Simulation summary

Crystal & Symmetry & Case & Theory & Result \\
\hline
V2Rh2GaAl & P-6m2 & - & DFT (PBEsol) & stiffness matrix element C33 399.8 GPa; stiffness matrix element C44 26.07 GPa; Poisson's ratio (Voigt–Reuss–Hill average) 0.364; longitudinal wave speed cL in a polycrystal 5.823 km s⁻¹; polycrystalline shear wave velocity 2.690 km s⁻¹; Debye temperature from elastic constants 379.6 K \\
magnesium metaphosphate (MgP2O6) & P-31m & - & HSE06 hybrid DFT & stiffness matrix element C33 249.8 GPa; stiffness matrix element C44 73.38 GPa; Poisson's ratio (Voigt–Reuss–Hill average) 0.233; longitudinal wave speed cL in a polycrystal 9.537 km s⁻¹; polycrystalline shear wave velocity 5.627 km s⁻¹; Debye temperature from elastic constants 906.5 K \\
Ba3As2S8 & P-3m1 & - & DFT (PBEsol) & stiffness matrix element C33 101.5 GPa; stiffness matrix element C44 14.91 GPa; median photon energy hν for optical transitions 5.622 eV; Poisson's ratio (Voigt–Reuss–Hill average) 0.295; longitudinal wave speed cL in a polycrystal 3.859 km s⁻¹; polycrystalline shear wave velocity 2.082 km s⁻¹ \\
CaZnGe & P63/mmc & - & DFT (PBEsol) & stiffness matrix element C33 57.80 GPa; stiffness matrix element C44 40.76 GPa; Poisson's ratio (Voigt–Reuss–Hill average) 0.189; longitudinal wave speed cL in a polycrystal 4.894 km s⁻¹; polycrystalline shear wave velocity 3.031 km s⁻¹; Debye temperature from elastic constants 360.9 K \\
ScInSe3 & R3m & - & rev-vdW-DF2 & stiffness matrix element C33 50.46 GPa; stiffness matrix element C44 13.10 GPa; Poisson's ratio (Voigt–Reuss–Hill average) 0.276 \\
MgSc2SiO6 & R-3 & - & DFT (PBEsol) & stiffness matrix element C33 252.3 GPa; stiffness matrix element C44 80.49 GPa; Poisson's ratio (Voigt–Reuss–Hill average) 0.247; longitudinal wave speed cL in a polycrystal 8.299 km s⁻¹; polycrystalline shear wave velocity 4.812 km s⁻¹; Debye temperature from elastic constants 741.6 K \\
CsHBr2 & I4/mcm & - & r2SCAN meta-GGA & stiffness matrix element C33 14.31 GPa; stiffness matrix element C44 4.79 GPa; Poisson's ratio (Voigt–Reuss–Hill average) 0.307; longitudinal wave speed cL in a polycrystal 2.251 km s⁻¹; polycrystalline shear wave velocity 1.188 km s⁻¹; Debye temperature from elastic constants 120.9 K \\
Pd2B & I4/mcm & at the lattice parameters of Co2B & HSE06 hybrid DFT & stiffness matrix element C33 1092 GPa; stiffness matrix element C44 99.72 GPa; Poisson's ratio (Voigt–Reuss–Hill average) 0.406; longitudinal wave speed cL in a polycrystal 8.557 km s⁻¹; polycrystalline shear wave velocity 3.405 km s⁻¹; Debye temperature from elastic constants 559.1 K \\
Y2Pt3PdGa2 & P3m1 & - & HSE06 hybrid DFT & stiffness matrix element C33 185.1 GPa; stiffness matrix element C44 44.24 GPa; Poisson's ratio (Voigt–Reuss–Hill average) 0.348; longitudinal wave speed cL in a polycrystal 4.098 km s⁻¹; polycrystalline shear wave velocity 1.977 km s⁻¹; Debye temperature from elastic constants 249.4 K \\
BaLaTi2N5 & P4/mmm & at the lattice parameters of BaLaTi2O5 & DFT (PBEsol) & stiffness matrix element C33 259.7 GPa; stiffness matrix element C44 90.78 GPa; Poisson's ratio (Voigt–Reuss–Hill average) 0.308; longitudinal wave speed cL in a polycrystal 6.998 km s⁻¹; polycrystalline shear wave velocity 3.685 km s⁻¹; Debye temperature from elastic constants 519.3 K \\
Nb4Ag3 & P6/mmm & - & r2SCAN meta-GGA & stiffness matrix element C33 273.3 GPa; stiffness matrix element C44 51.49 GPa; Poisson's ratio (Voigt–Reuss–Hill average) 0.329; longitudinal wave speed cL in a polycrystal 5.143 km s⁻¹; polycrystalline shear wave velocity 2.595 km s⁻¹; Debye temperature from elastic constants 332.3 K \\
Nb8Al & I4/mmm & - & DFT (PBEsol) & stiffness matrix element C33 244.2 GPa; stiffness matrix element C44 45.27 GPa; Poisson's ratio (Voigt–Reuss–Hill average) 0.411; longitudinal wave speed cL in a polycrystal 5.180 km s⁻¹; polycrystalline shear wave velocity 2.015 km s⁻¹; Debye temperature from elastic constants 262.8 K \\